{"formula": "CuGe₂Sb₂As", "sg": "Cm", "xc": "optB88-vdW", "remark": "doubtful: it includes the strain energy of another functional's geometry", "mixing energy relative to CuGe₂As₃ and CuGe₂Sb₃ in the Imm2 structure [meV atom⁻¹]": -5.419}
{"formula": "LaRuRh", "sg": "Imma", "xc": "PET-OMat-S (machine-learned potential)", "bulk modulus [GPa]": 133}
{"formula": "YSbO₂S", "sg": "P3m1", "xc": "GGA-PBEsol", "electron band mass [m₀]": 0.52}
{"formula": "WZr₄", "sg": "I4/m", "case": "in the unit cell of Ti₄W", "xc": "rev-vdW-DF2", "DOS within ~0.2 eV of E_F [states/eV per atom]": 1.101}
{"formula": "In2B3P5", "sg": "Imm2", "case": "on the lattice of Ga2B3P5", "xc": "r²SCAN", "DOS within ~0.2 eV of E_F [states/eV per atom]": 0.049}
{"formula": "MnAuS₂", "sg": "R3̄m", "xc": "r²SCAN", "remark": "doubtful: it relaxed to a cell whose proportions differ from the given one's by over 8%", "V/N [Å³ per atom]": 20.1}
{"formula": "ilmenite-type calcium metaplumbate", "xc": "GGA-PBEsol", "bulk modulus [GPa]": 113}
{"formula": "SnYCsCl₆", "sg": "P312", "case": "(0001) biaxial strain, ε = -1.5%", "xc": "r²SCAN", "a [Å]": 7.133, "cell length c [Å]": 7.713, "density [g/cm³]": 2.703, "⟨d_NN⟩ [Å]": 2.762, "minimum first-shell coordination distance d_min of Cl [Å]": 2.646, "distance from Cl to its farthest first-shell neighbor [Å]": 2.832}
{"formula": "lithium stannate", "sg": "Cmc2₁", "xc": "rigid-ion Morse (force field)", "remark": "without LO-TO splitting", "ω_max(Γ) [cm^-1]": 770}
{"formula": "Ca₂SF₂", "sg": "P3̄m1", "case": "+3% [0001]/[11̄00] shear strain", "xc": "r2SCAN+D4", "min. optical phonon freq. at Γ (imag. as negative) [cm^-1]": 154.5, "average ε_∞": 3.182, "polarization-averaged long-wavelength refractive index": 1.784}
{"formula": "WMnBaO₆", "sg": "P312", "case": "+1% axial strain in the [112̄0] direction", "xc": "HSE", "remark": "without LO-TO splitting", "ω_max(Γ) [cm^-1]": 819}
{"formula": "SnAlSrH", "sg": "P3m1", "xc": "DFT-LDA", "remark": "without LO-TO splitting", "ω_max(Γ) [cm^-1]": 1280}
{"formula": "Nb₂Mg₃", "sg": "R3̄m", "xc": "PBEsol+DMFT", "calculated E_g [eV]": 0.00}
{"formula": "LaSr", "sg": "P6̄m2", "case": "in the unit cell of CaLa", "xc": "r²SCAN", "⟨d_NN⟩ [Å]": 3.784, "mean Sr-site bond distance (CN = 12) [Å]": 3.831}
{"formula": "SnScMg₂", "sg": "P4/mmm", "xc": "GGA-PBEsol", "DOS within ~0.2 eV of E_F [states/eV per atom]": 0.375, "Fermi velocity averaged over the Fermi surface [10⁵ m/s]": 6.392, "Voigt–Reuss–Hill shear modulus [GPa]": 44.83, "Young's modulus E in the Hill approximation [GPa]": 107.8, "stiffness matrix element C11 [GPa]": 109.8, "stiffness matrix element C12 [GPa]": 50.66}
{"formula": "MgAg2Al2", "sg": "C2/m", "case": "at 1.5 GPa", "xc": "r²SCAN", "V/N [Å³ per atom]": 17.1}
{"formula": "AlW₃Zr₂", "sg": "R3̄m", "xc": "BEEF-vdW", "formation enthalpy [eV per atom]": -0.16}
{"formula": "ordered Cs₀.₂₅Rb₀.₅K₀.₂₅H", "sg": "P4/mmm", "case": "(001) biaxial strain, ε = -1.5%", "xc": "HSE", "calculated lowest direct bandgap [eV]": 3.162, "strain energy per atom [meV atom⁻¹]": 1.176, "mean in-plane stress σ_∥ (positive = tensile) [GPa]": -0.466}
{"formula": "SnPb₂CaTe₄", "sg": "P4/mmm", "case": "(001) biaxial strain, ε = -2.4%", "xc": "GGA-PBEsol", "V/N [Å³ per atom]": 31.1}
{"formula": "ordered Zn₀.₇₅Cd₀.₂₅O", "sg": "Pmmm", "xc": "DFT-LDA", "V/N [Å³ per atom]": 10.1}
{"formula": "Mo₂TiWTe₈", "sg": "Pmm2", "case": "under 1.5 GPa", "xc": "rVV10", "remark": "without LO-TO splitting", "ω_max(Γ) [cm^-1]": 273}
{"formula": "lithium hexafluorostannate", "sg": "P3̄1m", "xc": "RPA@r2SCAN", "formation enthalpy [eV per atom]": -2.93}
{"formula": "Pd2CdCu3", "sg": "P4/mmm", "xc": "r2SCAN+SOC", "calculated E_g [eV]": 0.00}
{"formula": "LaGeS", "sg": "P4/nmm", "xc": "r2SCAN+SOC", "formation enthalpy [eV per atom]": -1.57}